Compound, Case, Theory, Remark, Result
"hydroxylated α-cristobalite SiO2(101) (single silanols, 4.9 OH/nm²)", "band of the C-C stretch of CH bonded to two C (mixed with the bend of CH bonded to two C; the 3rd highest in wavenumber of 4 such; one mode per cell) at the reacting site after the step O-H* + SiPh(OMe)3 → O-SiPh(OMe)2* + MeOH, 1.6 nm² cell", DFT (PBEsol), such values missed their lab check in r2SCAN+rVV10; another conformer than in r2SCAN+rVV10; the product may have lower forms, harmonic frequency ω 1283 cm⁻¹
(-111) facet of monoclinic HfO2 hydroxylated to 2.3 terminal and 2.3 bridging OH sites per nm², "band of the antisymmetric C-F stretch of CF bonded to C and two F (the lower in wavenumber of 2 such; one mode per cell) at the reacting site after the step OH* + CF3COOH → O2CCF3* + H2O, 1.3 nm² cell", DFT (PBEsol), the product may have lower forms, average bond length for the stretching mode 1.352 Å